Calculated properties

We ran RPBE on r2SCAN geometries on Os_i migration in TiC (space group Fm-3m) (remark: not checked against measurements) and found that its migration barrier (in all three dimensions) is 1.17 eV and its solution energy at the highest saddle (against bulk Os) is 9.50 eV.